At the r²SCAN with HSE06 band edges level, interstitial Mg in InAl3P4 in P-43m (an ordered alloy, with the pure elements as reservoirs) (remark: a lower state may be missing; not checked against measurements) shows an energy of defect formation with the Fermi level at the gap centre of 1.04 eV and a most stable charge state with the Fermi level at midgap of 2 e.
At the r²SCAN with HSE06 band edges level, substitutional Y on the Ga site in cubic ordered Ga0.875Al0.125As in F-43m, no. 216 (an ordered alloy, on the 24g site with 4 As neighbours at a mean 2.46 Å, with the pure elements as reservoirs) (remark: not checked against measurements) shows an energy of defect formation with the Fermi level at the gap centre of -0.41 eV and a most stable charge state with the Fermi level at midgap of 0.00 e.
According to rev-vdW-DF2 with HSE06 band edges, substitutional Br on the Se site in tetragonal ordered Mg0.5Zn0.5Se in P-4m2, no. 115 (an ordered alloy, with the pure elements as reservoirs) (remark: not checked against measurements) has an energy of defect formation with the Fermi level at the gap centre of 0.00 eV and a most stable charge state with the Fermi level at midgap of 1 e.
At the rev-vdW-DF2 with HSE06 band edges level, substitutional Pb on the Bi site in alpha-Bi2Te3 (with the pure elements as reservoirs) (remark: not checked against measurements) shows an energy of defect formation with the Fermi level at the gap centre of -0.07 eV and a most stable charge state with the Fermi level at midgap of -1 e.
At the rev-vdW-DF2 with HSE06 band edges level, Br on Se's site in MgZn3Se4 in P-43m (an ordered alloy, with the pure elements as reservoirs) (remark: not checked against measurements) shows an energy of defect formation with the Fermi level at the gap centre of 0.06 eV and a most stable charge state with the Fermi level at midgap of 1 e.
According to DFT-HSE06, Li in an interstitial position in monoclinic ordered Sc0.125Al0.875N in Cm, no. 8 (an ordered alloy, with the pure elements as reservoirs) (remark: a lower state may be missing; not checked against measurements) has an energy of defect formation with the Fermi level at the gap centre of 0.58 eV, a most stable charge state with the Fermi level at midgap of 1 e, a formation energy at the VBM for charge state +1 of -2.10 eV and a formation energy at the VBM for charge state 0 of 3.02 eV.
At the DFT-HSE06 level, substitutional H on the P site in cubic ordered Ga0.25Al0.75P in P-43m, no. 215 (an ordered alloy, with the pure elements as reservoirs) (remark: not checked against measurements) shows an energy of defect formation with the Fermi level at the gap centre of 3.74 eV, a most stable charge state with the Fermi level at midgap of 0.00 e, a formation energy at the VBM for charge state +2 of 1.67 eV, a formation energy at the VBM for charge state 0 of 3.74 eV, a formation energy at the VBM for charge state -1 of 5.90 eV and a formation energy at the VBM for charge state -2 of 8.10 eV.
According to rev-vdW-DF2 with HSE06 band edges, I on S's site in zinc-blende ZnS in F-43m (with the pure elements as reservoirs) (remark: not converged with the cell's size; not checked against measurements) has an energy of defect formation with the Fermi level at the gap centre of 1.50 eV and a most stable charge state with the Fermi level at midgap of 1 e.
According to r²SCAN with HSE06 band edges, substitutional B on the Se site in cubic ordered ZnSe0.25S0.75 in P-43m, no. 215 (an ordered alloy, with the pure elements as reservoirs) (remark: not checked against measurements) has an energy of defect formation with the Fermi level at the gap centre of 5.77 eV and a most stable charge state with the Fermi level at midgap of -1 e.
According to rev-vdW-DF2 with HSE06 band edges, substitutional I on the Se site in triclinic ordered GeSe0.25S0.75 in P-1, no. 2 (an ordered alloy, with the pure elements as reservoirs) (remark: not checked against measurements) has an energy of defect formation with the Fermi level at the gap centre of 0.94 eV and a most stable charge state with the Fermi level at midgap of 1 e.
At the rev-vdW-DF2 with HSE06 band edges level, substitutional Se on the As site in cubic ordered In0.25Al0.75As in P-43m, no. 215 (an ordered alloy, with the pure elements as reservoirs) (remark: not checked against measurements) shows an energy of defect formation with the Fermi level at the gap centre of -0.23 eV and a most stable charge state with the Fermi level at midgap of 1 e.
At the rev-vdW-DF2 with HSE06 band edges level, Te on S's site in 1T-HfS2 in P-3m1 (with the pure elements as reservoirs) (remark: not checked against measurements) shows an energy of defect formation with the Fermi level at the gap centre of 1.33 eV and a most stable charge state with the Fermi level at midgap of 0.00 e.